DFT results

With r2SCAN+U, we obtain for BaMo2(PO4)3 (R-3c) (remark: the magnetic order is undecided) a magnetic moment of 0.3 μB per atom. Calculations on Zn5Te4S (R3m) with r²SCAN yield a calculated least direct gap of 0.96 eV. With r²SCAN, we obtain for Th2Zn17-type Fe17Y2 a volume of 14 Å³ per atom. Calculations on the (20-1) surface of Mo3Al2Si4 (C2) with r²SCAN yield a surface energy of 2.2 J/m². With r2SCAN+rVV10, we obtain for AgPt2Se4 (P2/m) a density of 8.79 g/cm³, an energy above competing phases of 32 meV/atom and a cohesive energy of 4.09 eV/atom. Calculations on MgSrBaTeO6 (P4/nmm) with HSE06 yield a volume of 13 Å³ per atom. Calculations on Sr3SiO (Pnma) (temperature: 300, mass of: Si, mass: 72.6) with Boltzmann equation in r2SCAN, with Si's mass set to 72.6 yield a share of the lattice thermal conductivity that is tunnelling between modes at 300 K by the Boltzmann equation in r2SCAN, with one element's mass changed of 15.78 %, a share of the heat-carrying phonons' scattering that is by four-phonon collisions at 300 K by the Boltzmann equation in r2SCAN, with one element's mass changed of 11.4 %, a free path beyond which half of the heat is carried at 300 K by the Boltzmann equation in r2SCAN, with one element's mass changed of 7.5 nm, a lattice thermal conductivity along a at 300 K by the Boltzmann equation in r2SCAN, with one element's mass changed of 1.86 W/(m K), a lattice thermal conductivity along b at 300 K by the Boltzmann equation in r2SCAN, with one element's mass changed of 2.01 W/(m K) and a lattice thermal conductivity along c at 300 K by the Boltzmann equation in r2SCAN, with one element's mass changed of 2.06 W/(m K). Calculations on Mn3OF5 (C2/m) with HSE06 yield a calculated least direct gap of 2.73 eV.